Computed values

| formula | space group | system | theory | remark | result | lab value |
|---|---|---|---|---|---|---|
| BaAgF₆ | C2/m | (010) surface, 11.5 Å thick layer | r2SCAN meta-GGA | - | surface energy 0.22 J/m2 | - |
| Nb₂AlW₁₂ | I4/m | - | HSE06 hybrid DFT | - | volume 16.0 Å³/atom | - |
| Pb3GeSe4 | C2/m | - | r²SCAN+rVV10 | - | shear modulus (Hill average) 12.18 GPa; Young's modulus (Hill average) 31.33 GPa; Poisson's ratio (Hill average) 0.287 | - |
| wurtzite CdO | - | - | r2SCAN meta-GGA | - | bulk modulus 100 GPa | CdO (Fm-3m): bulk modulus = 140 GPa |
| Fr₂AgAuCl₆ | I4/mmm | (100) surface, 3.6 Å thick layer | HISS | - | ionization potential 7.59 eV | - |
| NiIn3 | P42/mnm | (100) surface, 10.1 Å film | HSEsol | - | work function 4.16 eV | - |
| L12 UAl₃ | - | - | PBEsol+SOC | not the ground state | magnetic moment 0.44 μB/atom | - |
| Ce₅Fe₂B₆ | R-3m | neutral vacancy on the Ce sublattice (V_Ce) (17-fold site), calculated in a cell of 52 atoms | BEEF-vdW | doubtful: this method may have relaxed the cell to another structure than the given one | density of states within about 0.4 eV of the Fermi level 1.275 states/eV per atom | - |
| Cr3Al4 | I4/mmm | (100) surface, 4.5 Å film | AM05 | doubtful | work function 3.63 eV | - |
| SnO₂ | P-3m1 | free-standing 2D crystal, 3-layer stack | r2SCAN meta-GGA | - | electron affinity 5.81 eV | SnO2 (P42/mnm): electron affinity = 4.9 eV |
| Zr₄ZnInC₂ | P-6m2 | (11-20) surface, 6.6 Å thick layer | r2SCAN meta-GGA | - | mean distance to the nearest neighbour 2.313 Å; distance between the film's outermost nuclei 4.938 Å; shortest distance between two atoms 2.131 Å | - |
| A15 W3Si | Pm-3n | - | HSE06 hybrid DFT | - | density of states within about 0.4 eV of the Fermi level 0.353 states/eV per atom | - |
| Ta2Ru | Fmmm | - | HSE06 hybrid DFT | - | volume 16.4 Å³/atom | - |
| Ga₂PBi | I-42d | (110) surface, 4.2 Å thick layer | SCAN | - | electron affinity 3.73 eV | - |
| ScAl₅N₆ | P-4m2 | neutral vacancy on the Sc sublattice (V_Sc), calculated in a cell of 48 atoms | vdW-DF-C09 | - | net spin moment of the cell 1 μB; largest spin moment on one atom 0.196 μB | - |
| Sc₅Ge₃ | P6₃/mcm | substitutional Zr impurity at the Sc site (Zr_Sc) (8-fold site), 1 out of 20 | r2SCAN meta-GGA | - | density of states within about 0.4 eV of the Fermi level 0.604 states/eV per atom | - |
| PtNi₂Cu₃ | P3m1 | - | MACE-MPA-0 (machine-learned potential) | - | formation energy 0.01 eV/atom | - |
| Cs₃MoO₃F₃ | R3 | substitutional W impurity at the Mo site (W_Mo), 1 out of 4 | HISS | - | calculated widest gap near the Fermi level 6.406 eV; calculated gap between filled and empty levels 6.406 eV | - |
| TiSi₂NbC₄ | P3m1 | neutral vacancy on the C sublattice (V_C) (next to 1 Si and 3 Ti), 32-atom cell, chemical potentials of the pure elements | GGA-PBEsol | - | formation energy 0.96 eV | - |
| MgAgSn | I4/mmm | substitutional Au impurity at the Ag site (Au_Ag), 1 out of 10 | BEEF-vdW | - | density of states within about 0.4 eV of the Fermi level 0.379 states/eV per atom | - |
| Fe8Al | I4/mmm | - | PBEsol+DMFT | - | largest lasting moment of a d shell in the paramagnet 2.029 μB; largest instantaneous moment of a d shell 2.472 μB | - |
| Sc₂In₃GaN₆ | C2/m | neutral vacancy on the In sublattice (V_In) (site 2 of 2), 36-atom cell, chemical potentials of the pure elements | r2SCAN meta-GGA | - | formation energy 4.26 eV | - |
| In₃Ga₂N₅ | I-4m2 | - | r2SCAN meta-GGA | - | lattice constant a 3.378 Å; lattice constant c 24.16 Å | - |
| Ir8Rh2Co | C2/m | (001) surface, 11.6 Å film | r²SCAN+rVV10 | - | calculated band gap 0.00 eV | - |
| Ca₄Cu | Pm-3m | substitutional Li impurity at the Cu site (Li_Cu), 1 out of 8 | r2SCAN meta-GGA | - | density of states within about 0.4 eV of the Fermi level 0.987 states/eV per atom | - |
| CaZn₄Al₂ | I4/mmm | neutral vacancy on the Zn sublattice (V_Zn), 28-atom cell, chemical potentials of the pure elements | vdW-DF-cx | - | formation energy 0.40 eV | - |
| Ag₂CdSiSSe₃ | Cm | (010) surface, 4.1 Å thick layer | DFT-LDA | - | ionization potential 5.60 eV | - |
| NiAs-type SnCu | P6₃/mmc | substitutional Ni impurity at the Cu site (Ni_Cu), 1 out of 16 | r2SCAN meta-GGA | - | density of states within about 0.4 eV of the Fermi level 0.286 states/eV per atom | - |
| AgF₃ | Im-3 | - | GGA-PBEsol | - | density of states within about 0.4 eV of the Fermi level 0.284 states/eV per atom | - |
| SnPt2SSe5 | Cm | - | MS1 | - | calculated band gap 0.76 eV | - |
| Al₂B₃N₅ | I-4m2 | substitutional In impurity at the B site (In_B) (site 2 of 2), 16.7% In-doped | HSE06 hybrid DFT | - | calculated widest gap near the Fermi level 3.740 eV; calculated gap between filled and empty levels 3.740 eV | - |
| TaSn₂ | P6₂22 | (11-20) surface, 3.6 Å thick layer | GGA-PBEsol | - | surface energy 1.18 J/m2 | - |